Simulation summary

Calculations on hexagonal Li2Ba2SbBi [No. 187] with HSE06 yield an electron effective mass m* of 0.34 m₀.

Calculations on monoclinic carbon [No. 12] (+1% uniaxial deformation along [100]) with mBJ yield an electron effective mass m* of 0.46 m₀. Experimentally, unstrained C (diamond, Fd-3m) has an electron mass of 0.386 m_e (single crystal, conductivity, time-resolved cyclotron resonance).

With r2SCAN, we obtain for Be2Hg3S4Se [Imm2] an electron effective mass m* of 0.13 m₀.

With LDA, we obtain for hexagonal AgCuY2O4 [No. 187] an electron effective mass m* of 0.77 m₀.

Calculations on ScAl6BAs8 [P3m1] with r2SCAN yield an electron effective mass m* of 0.12 m₀.

With HSE06+D3(BJ), we obtain for monoclinic Au2N2C2SO [No. 6] (lattice fixed to that of Ag2N2C2SO) an electron effective mass m* of 0.70 m₀.

Calculations on orthorhombic C4H10N2O2 [No. 62] ((100) in-plane biaxial strain of +1.6%, no out-of-plane cell relaxation) with PBEsol+D3 yield an electron effective mass m* of 2.48 m₀.

With HSE06, we obtain for trigonal Ga3Ca3Si2SbO14 [No. 150] an electron effective mass m* of 0.44 m₀.

Calculations on trigonal RhC6N6H3 [No. 162] with PBEsol yield an electron effective mass m* of 2.02 m₀.

Calculations on Si2H7NS [Cc] with rVV10 yield an electron effective mass m* of 0.58 m₀.

Calculations on α-oxygen (O) (biaxially strained by -1.5% in the (100) plane) with LDA yield an electron effective mass m* of 2.29 m₀.

Calculations on cubic ZrCu3LiTe4 [No. 215] with r2SCAN-L yield an electron effective mass m* of 1.04 m₀.

With PBEsol, we obtain for ZrO2 [P42/nmc] (+1.5% shear strain between [100] and [001]) an electron effective mass m* of 0.75 m₀.

With PBEsol, we obtain for trigonal zinc monoxide [No. 156] (biaxially strained by +2.4% in the (0001) plane) an electron effective mass m* of 0.12 m₀. Experiment gives unstrained ZnO (wurtzite, P63mc) an electron mass of 0.28 m_e (isotropic).

With rev-vdW-DF2, we obtain for orthorhombic Mo3WS6Se2 [No. 44] (0.5 GPa) (remark: doubtful) an electron effective mass m* of 0.68 m₀.

With PBEsol, we obtain for monoclinic AlLaTeSe [No. 6] (remark: doubtful: the gap is so narrow that the bands may be inverted) an electron effective mass m* of 0.38 m₀.

With r2SCAN, we obtain for Pb4SnSe2Te3 [I4mm] an electron effective mass m* of 1.43 m₀.

Calculations on monoclinic Al2GaBN4 [No. 10] with PBEsol yield an electron effective mass m* of 0.40 m₀.

With MS1, we obtain for tetragonal SiH8 [No. 119] (2 GPa) (remark: doubtful) an electron effective mass m* of 0.72 m₀.

Calculations on orthorhombic Na2SiSe3 [No. 36] with HSE06 yield an electron effective mass m* of 0.30 m₀.

Calculations on triclinic C4H6Cl10Si4 [No. 2] (4 GPa) with r2SCAN+rVV10 yield an electron effective mass m* of 1.33 m₀.

Calculations on monoclinic Mg2TeO5 [No. 15] with mTASK yield an electron effective mass m* of 0.63 m₀.

With HSE06+D3(BJ), we obtain for triclinic C2F6Hg2O6S2 [No. 2] (3 GPa) (remark: doubtful) an electron effective mass m* of 4.76 m₀.

With r2SCAN, we obtain for rhombohedral Al5NAs2P2 [No. 160] an electron effective mass m* of 0.20 m₀.

Calculations on fcc Xe [Fm-3m] with sX-LDA yield an electron effective mass m* of 0.40 m₀.

Calculations on h-boron nitride (biaxially strained by -4.5% in the (0001) plane) with rev-vdW-DF2 yield an electron effective mass m* of 0.52 m₀.

Calculations on rhombohedral GaIn3Se3S [No. 160] with r2SCAN yield an electron effective mass m* of 0.13 m₀.

Calculations on fergusonite LuNbO4 [C2/c] with r2SCAN yield an electron effective mass m* of 1.79 m₀.

With GAM, we obtain for BaHfPb2O6 [F-43m] an electron effective mass m* of 0.37 m₀.

Calculations on orthorhombic CF3I [No. 64] (1 GPa) with HSE06+D3(BJ) yield an electron effective mass m* of 6.16 m₀.

With optB88-vdW, we obtain for tetragonal KHBr2 [No. 140] an electron effective mass m* of 0.35 m₀.

With r2SCAN, we obtain for monoclinic Mg5CaSe6 [No. 12] (biaxially strained by +1.6% in the (100) plane) an electron effective mass m* of 0.36 m₀.